compound, symmetry, case, functional, calculated widest gap near the Fermi level [eV], calculated gap between filled and empty levels [eV]
HfPt2S3Se3, -, "arsenic replacing sulfur (As_S) (site 2 of 3) in a sheet, 1 in 9", LDA, 0.930, 0.000
YSc5Ga2N8, Cm, -, PBEsol, 0.507, 0.507